Computed values

We ran r2SCAN meta-GGA on MgHg4SSe4 (space group R3m) and found that its E_f is -0.5 eV/atom. We ran rVV10 on Br3IPt (space group C2/m, monoclinic) and found that its E_f is -0.6 eV/atom. We ran HSE06 hybrid DFT on Ag3Ti5 (space group P-4m2, tetragonal) (remark: doubtful: it includes the strain energy of another functional's geometry) and found that its E_f is 0.1 eV/atom. We ran PET-OMat-S (machine-learned potential) on InAl4As2Sb3 (space group Cm) and found that its E_f is -0.2 eV/atom.